First-principles data

r2SCAN+rVV10, harmonic run on Al2 Bi1 Sb1 (P-4m2, tetragonal) finished: min. optical phonon freq. at Γ (DFT-r2SCAN, neg. if imag.) = 56 1/cm, r2SCAN frequency of the highest-lying Γ phonon before the LO-TO correction = 334 1/cm, lowest phonon frequency at cell-doubling wave vectors from r2SCAN (negative values denote imaginary modes) = 37 1/cm, frequency of the leading phonon instability in r²SCAN (negative, 0 if no mode is unstable) = 0 1/cm, maximum phonon frequency (r2SCAN) = 335 1/cm, r²SCAN mean phonon frequency = 185 1/cm
r2SCAN, harmonic run on Ag1 Cu1 Hg1 S4 Si1 (Pc, monoclinic) finished: min. optical phonon freq. at Γ (DFT-r2SCAN, neg. if imag.) = 29 1/cm, r2SCAN frequency of the highest-lying Γ phonon before the LO-TO correction = 511 1/cm, lowest phonon frequency at cell-doubling wave vectors from r2SCAN (negative values denote imaginary modes) = 26 1/cm, frequency of the leading phonon instability in r²SCAN (negative, 0 if no mode is unstable) = 0 1/cm, maximum phonon frequency (r2SCAN) = 527 1/cm, r²SCAN mean phonon frequency = 208 1/cm
r2SCAN, harmonic run on Bi2MgSnO6 (P21/c) finished: min. optical phonon freq. at Γ (DFT-r2SCAN, neg. if imag.) = 48 1/cm, r2SCAN frequency of the highest-lying Γ phonon before the LO-TO correction = 611 1/cm, lowest phonon frequency at cell-doubling wave vectors from r2SCAN (negative values denote imaginary modes) = 31 1/cm, frequency of the leading phonon instability in r²SCAN (negative, 0 if no mode is unstable) = 0 1/cm, maximum phonon frequency (r2SCAN) = 622 1/cm, r²SCAN mean phonon frequency = 296 1/cm
r2SCAN, harmonic run on K1 P3 Zn4 (R-3m, rhombohedral) finished: min. optical phonon freq. at Γ (DFT-r2SCAN, neg. if imag.) = 50 1/cm, r2SCAN frequency of the highest-lying Γ phonon before the LO-TO correction = 327 1/cm, lowest phonon frequency at cell-doubling wave vectors from r2SCAN (negative values denote imaginary modes) = 15 1/cm, frequency of the leading phonon instability in r²SCAN (negative, 0 if no mode is unstable) = 0 1/cm, maximum phonon frequency (r2SCAN) = 365 1/cm, r²SCAN mean phonon frequency = 175 1/cm
r2SCAN, harmonic run on LuRhO3 perovskite finished: min. optical phonon freq. at Γ (DFT-r2SCAN, neg. if imag.) = 12 1/cm, r2SCAN frequency of the highest-lying Γ phonon before the LO-TO correction = 617 1/cm, lowest phonon frequency at cell-doubling wave vectors from r2SCAN (negative values denote imaginary modes) = 33 1/cm, frequency of the leading phonon instability in r²SCAN (negative, 0 if no mode is unstable) = 0 1/cm, maximum phonon frequency (r2SCAN) = 670 1/cm, r²SCAN mean phonon frequency = 347 1/cm
r2SCAN, harmonic run on Si4 W3 (I4/mmm, tetragonal) finished: min. optical phonon freq. at Γ (DFT-r2SCAN, neg. if imag.) = 131 1/cm, r2SCAN frequency of the highest-lying Γ phonon before the LO-TO correction = 445 1/cm, lowest phonon frequency at cell-doubling wave vectors from r2SCAN (negative values denote imaginary modes) = 73 1/cm, frequency of the leading phonon instability in r²SCAN (negative, 0 if no mode is unstable) = 0 1/cm, maximum phonon frequency (r2SCAN) = 445 1/cm, r²SCAN mean phonon frequency = 264 1/cm
r2SCAN, harmonic run on cristobalite-type BPO4, element: B finished: min. optical phonon freq. at Γ (DFT-r2SCAN, neg. if imag.) = 239 1/cm, r2SCAN frequency of the highest-lying Γ phonon before the LO-TO correction = 1128 1/cm, lowest phonon frequency at cell-doubling wave vectors from r2SCAN (negative values denote imaginary modes) = 99 1/cm, frequency of the leading phonon instability in r²SCAN (negative, 0 if no mode is unstable) = 0 1/cm, maximum phonon frequency (r2SCAN) = 1273 1/cm, r²SCAN mean phonon frequency = 650 1/cm
r2SCAN+rVV10, harmonic run on In3GaSb4 (P-43m) finished: min. optical phonon freq. at Γ (DFT-r2SCAN, neg. if imag.) = 39 1/cm, r2SCAN frequency of the highest-lying Γ phonon before the LO-TO correction = 198 1/cm, lowest phonon frequency at cell-doubling wave vectors from r2SCAN (negative values denote imaginary modes) = 33 1/cm, frequency of the leading phonon instability in r²SCAN (negative, 0 if no mode is unstable) = 0 1/cm, maximum phonon frequency (r2SCAN) = 205 1/cm, r²SCAN mean phonon frequency = 124 1/cm